DFT (r2SCAN) gives the (10-10) surface of La3RhIn3Sn2 (space group P-62m) (13.3 Å film) a γ_surf of 0.79 J/m2. DFT (PBEsol) predicts that neutral platinum on the silicon site (site 1 of 3) in lanthanum platinum gold silicide La2Pt3AuSi4 (space group P-4m2, #115) (30-atom supercell, referenced to the pure elements) has a formation energy E_f of 1.57 eV. hybrid DFT (HSE06) predicts that a neutral Mg vacancy in MgZr2Al (space group I4/mmm) (32-atom cell, from the pure elements) (remark: doubtful: it includes the strain energy of another functional's geometry) has a formation energy E_f of 1.80 eV. DFT (PBEsol) predicts that hafnium replacing copper in copper molybdate-III (1 of 4 replaced) (remark: not the ground state) has a substitution energy of -8.48 eV. PET-OMat-S (machine-learned potential) gives the (100) face of intermetallic Mg6RhAg (space group I4/mmm, #139) (9.1 Å thick) a γ_surf of 0.83 J/m2. hybrid DFT (HSE06) predicts that Rb3KAu2Sb2 (space group Pm) has a calculated width of the largest electronic gap close to E_F of 1.597 eV and a calculated energy of the lowest unoccupied state relative to the highest occupied state of 1.597 eV. optB88-vdW predicts that the hafnium platinum sulfide HfPt2S6 (space group R-3, #148) (remark: doubtful: it includes the strain energy of another functional's geometry) has a ΔE_f of -0.88 eV per atom. r2SCAN+D3(BJ) predicts that the vanadium tungsten molybdenum sulfide V2WMoS8 (space group P3m1, #156) has an a of 3.168 angstrom and a c lattice constant of 24.40 angstrom.